First-principles data

r²SCAN predicts that P_i in SiTi [Pnma, orthorhombic] (most favorable position, P surrounded by 4 Ti and 4 Si atoms) has a vibrational energy ħω of P in the fixed host (lowest of three modes) of 34 meV, a vibrational energy ħω of P in the fixed host (middle of three modes) of 47 meV and a vibrational energy ħω of P in the fixed host (highest of three modes) of 51 meV. PBEsol ΔSCF on r2SCAN+rVV10 geometries gives a C atom (in a molecule with no bond to the surface; bonded to 2 H, C and Si) of intact adsorbed Si(nPr)(OMe)3 on OH-terminated α-cristobalite SiO2(101) bearing 4.9 single Si–OH groups per square nanometer (adsorbed at a surface density of 0.61 × 10¹⁴ per cm²) (remark: not checked against measurements) a core-level C 1s binding-energy shift (relative to C bonded to 2 H, C and Si in gaseous Si(nPr)(OMe)3) of 0.73 eV. r2SCAN-D4/SMD//B3LYP-D4 with no outer waters predicts that the aqueous-phase conversion of [Ta(C2H3O2)(OH)5]⁻ to [TaO(C2H3O2)2(OH)2(H2O)]⁻ by C2H4O2 with release of H2O (ligand, in any protonation state: acetate) (remark: not checked against measurements, and ωB97M-V/SMD's mean absolute error on binding constants is 9.3 log units) has a log10 of the equilibrium constant at 25 °C of 2.5. r²SCAN gives an In atom (bonded to 5 O; 2.83 Å from the defect) at interstitial H (charge +1; as a hydroxyl; nearest metals In at 2.4 Å, In at 2.7 Å, In at 2.7 Å, In at 2.8 Å and In at 2.8 Å) in amorphous In2O3 (remark: such values missed their lab check, which had only other elements; a learned potential made the glass) a quadrupole coupling C_Q of ¹¹⁵In of 160 MHz and a field-gradient asymmetry η of 0.49.